DFT results

According to r²SCAN, C in an interstitial position (C_i) in tetragonal tungsten disilicide (WSi2) [I4/mmm, No. 139] (C at its preferred site, with 3 Si and 2 W in its coordination shell) has a C LVM energy (lowest of 3 modes, fixed host) of 67 meV, a second-lowest of the three local vibrational mode energies of C (host atoms fixed) of 83 meV and a highest of the three localised-mode energies of carbon (frozen host) of 97 meV.